{"formula": "Co2PdSe12Ta4", "case": "2D form", "xc": "PBEsol", "vacuum work function [eV]": 5.07}
{"formula": "AgRb2S4Ta", "sg": "No. 70", "case": "(010) surface plane, 6.8 Å film", "xc": "HSE06", "calculated band gap E_g [eV]": 3.33}
{"formula": "Sc2Zn", "sg": "No. 139", "case": "(100) surface plane, 8.1 Å film", "xc": "LDA", "calculated band gap E_g [eV]": 0.00}
{"formula": "AsCrTi", "sg": "No. 189", "case": "(10-10) surface plane, 22.7 Å film", "xc": "r2SCAN", "remark": "doubtful", "surface energy γ [J m-2]": 1.65}
{"formula": "Te3Ti2", "sg": "No. 12", "case": "(010) surface plane, 5.6 Å film", "xc": "HSE12s", "remark": "doubtful", "calculated band gap E_g [eV]": 0.23}
{"formula": "Al3Y3Zn2", "sg": "No. 63", "case": "neutral Al-on-Y antisite (next to 5 Al, 6 Y and 4 Zn), 48-atom cell", "xc": "HSE06", "density of states N(E) averaged over approximately E_F ± 0.4 eV [states/eV per atom]": 0.478}
{"formula": "strontium peroxide", "sg": "No. 71", "case": "(100) surface plane, 18.9 Å film", "xc": "SevenNet-0 (machine-learned potential)", "surface energy γ [J m-2]": 0.71}
{"formula": "CaGa3Zn", "sg": "No. 119", "xc": "HSE12", "calculated band gap E_g [eV]": 0.00}
{"formula": "Co3Ni4Cu", "sg": "P4mm", "xc": "PBEsol", "density of states N(E) averaged over approximately E_F ± 0.4 eV [states/eV per atom]": 1.197, "spin polarization near E_F [%]": -60.94, "maximum spin magnetic moment on a single atom [μB]": 1.724}
{"formula": "orthorhombic platinum silicide", "sg": "No. 62", "case": "Pd dopant on a Pt site, 12.5% Pd", "xc": "optB88-vdW", "density of states N(E) averaged over approximately E_F ± 0.4 eV [states/eV per atom]": 0.243}
{"formula": "ThSi2-type yttrium disilicide", "case": "Cd dopant on an Y site, 1 in 18", "xc": "r2SCAN+SOC", "remark": "doubtful: it includes the strain energy of another functional's geometry", "substitution energy [eV]": 3.92}
{"formula": "InSbSe2", "sg": "R-3m", "xc": "r2SCAN", "atomic volume [Å^3/atom]": 27.2}